3C-SiC (F-43m), boron–hydrogen defect pair (B_C–H_i), 3C, charge state 0, point group C2v | DFT-r2SCAN | bond length r(B–H) in the defect centre: 1.184 Å | net integrated spin magnetization: 0 μ_B